Calculated properties

BiSeI in #62
functional: r²SCAN+rVV10
I 5p-band center vs. VBM (occupied states): -1.48 eV

RbNaTl2Cl8 in #82
functional: r²SCAN+rVV10
Cl 3p-band center vs. VBM (occupied states): -1.03 eV

ReTeSCl4 in I-4
functional: r²SCAN+rVV10
S 3p-band center vs. VBM (occupied states): -3.79 eV
n(Cl 3p) per atom summed over filled states: 5.4
Cl 3p-band center vs. VBM (occupied states): -2.31 eV

NaGaTeSe in #9
functional: r²SCAN+rVV10
Te 5p-band center vs. VBM (occupied states): -1.57 eV
n(Se 4p) per atom summed over filled states: 4.7
Se 4p-band center vs. VBM (occupied states): -2.11 eV

C6H2Cl3I in #14
functional: r²SCAN+rVV10
Cl 3p-band center vs. VBM (occupied states): -3.32 eV

LiGdTe2 in #166
functional: r²SCAN+rVV10
Te 5p-band center vs. VBM (occupied states): -1.92 eV

SnSeS in #186
functional: r²SCAN+rVV10
S 3p-band center vs. VBM (occupied states): -2.22 eV

K2GeBr2Cl2 in #139
functional: r²SCAN+rVV10
Br 4p-band center vs. VBM (occupied states): -2.76 eV
n(Cl 3p) per atom summed over filled states: 5.5
Cl 3p-band center vs. VBM (occupied states): -4.19 eV

Rb3Sn2I5Cl2 in I4/mmm
functional: r²SCAN+rVV10
I 5p-band center vs. VBM (occupied states): -2.97 eV
n(Cl 3p) per atom summed over filled states: 5.6
Cl 3p-band center vs. VBM (occupied states): -3.55 eV

Cs2Bi2SnS6 in #12
functional: r²SCAN+rVV10
Sn 5s-band center vs. VBM (occupied states): -7.88 eV
n(Sn 5p) per atom summed over filled states: 2.0
n(S 3p) per atom summed over filled states: 4.8
S 3p-band center vs. VBM (occupied states): -2.05 eV

cubic ZnIn2S4 in Fd-3m
functional: DFT-r2SCAN
S 3p-band center vs. VBM (occupied states): -2.09 eV

PuBrCl2 in #9
functional: r²SCAN+U
Cl 3p-band center vs. VBM (occupied states): -2.78 eV

KIn3S5 in #12
functional: DFT-r2SCAN
S 3p-band center vs. VBM (occupied states): -1.84 eV

RbBeGaBr4 in #11
functional: r²SCAN+rVV10
Br 4p-band center vs. VBM (occupied states): -2.13 eV

KAuHfTe3 in #11
functional: r²SCAN+rVV10
Te 5s-band center vs. VBM (occupied states): -11.60 eV
n(Te 5p) per atom summed over filled states: 4.6
Te 5p-band center vs. VBM (occupied states): -3.03 eV

Cs4LaI7 in C2/m
functional: r²SCAN+rVV10
I 5p-band center vs. VBM (occupied states): -1.13 eV

Cs2SiAs2 in #72
functional: r²SCAN+rVV10
As 4p-band center vs. VBM (occupied states): -2.15 eV

Tl2PmTbSe4 in #10
functional: r²SCAN+rVV10
Se 4p-band center vs. VBM (occupied states): -2.62 eV

BaSr2PbS4 in #74
functional: r²SCAN+rVV10
S 3p-band center vs. VBM (occupied states): -1.30 eV

NaLiPaTe3 in #63
functional: r²SCAN+rVV10
Te 5p-band center vs. VBM (occupied states): -2.37 eV

Fr2KGaCl6 in Fm-3m
functional: r²SCAN+rVV10
Cl 3p-band center vs. VBM (occupied states): -1.09 eV

Rb2HfI4Br2 in #139
functional: r²SCAN+rVV10
Br 4p-band center vs. VBM (occupied states): -2.11 eV

PuHI2 in R3m
functional: r²SCAN+rVV10
I 5p-band center vs. VBM (occupied states): -2.65 eV

KTlBeBr4 in P21/m
functional: r²SCAN+rVV10
Br 4p-band center vs. VBM (occupied states): -1.32 eV

AgCuAl2Te4 in #82
functional: r²SCAN+rVV10
Te 5s-band center vs. VBM (occupied states): -11.59 eV
n(Te 5p) per atom summed over filled states: 4.5
Te 5p-band center vs. VBM (occupied states): -3.04 eV

Tl2HCl3 in #2
functional: r²SCAN+rVV10
Cl 3p-band center vs. VBM (occupied states): -2.04 eV

AuAlTe2 in #2
functional: r²SCAN+rVV10
Te 5p-band center vs. VBM (occupied states): -2.67 eV

KGaBr4 in #161
functional: r²SCAN+rVV10
Br 4p-band center vs. VBM (occupied states): -1.16 eV

Na4InIr3S8 in #166
functional: DFT-r2SCAN
S 3p-band center vs. VBM (occupied states): -3.42 eV

PbHgCl4 in C2/c
functional: r²SCAN+rVV10
Cl 3p-band center vs. VBM (occupied states): -1.60 eV

ZnInGaSe3S in #1
functional: r²SCAN+rVV10
Ga 4s-band center vs. VBM (occupied states): -7.16 eV
n(Ga 4p) per atom summed over filled states: 1.7
n(Se 4p) per atom summed over filled states: 4.6
Se 4p-band center vs. VBM (occupied states): -2.15 eV
n(S 3p) per atom summed over filled states: 4.8
S 3p-band center vs. VBM (occupied states): -2.53 eV

CuSbS2 in #62
functional: r²SCAN+rVV10
S 3p-band center vs. VBM (occupied states): -3.72 eV